First-principles data

crystal, case, theory, remark, vertical absorption energy for exciting a valence band electron to the defect at charge +2 [eV]
baddeleyite-type hafnium oxide, "point defect Mg_Hf, net magnetization 2 μB (q = +2), 1 μB (q = +1)", HISS, the same atoms are lower as another defect; the host also self-traps holes; such values missed their lab check, 2.12